Calculated properties

rutile SnO2, In-F pair (InSn–FO), charge +1, spin 1/2, about Cs symmetry, nucleus: Sn with 5 O at 2.00 to 2.06 Å and 1 F at 2.17 Å, 3.91 Å from the atom with the most spin by HSE06 (remark: the isotropic part lacks core polarization) -> smallest-magnitude principal value of the ¹¹⁹Sn hyperfine tensor 10.2 MHz, principal ¹¹⁹Sn hyperfine coupling constant of intermediate magnitude 11.1 MHz, largest-magnitude principal value of the ¹¹⁹Sn hyperfine tensor 11.3 MHz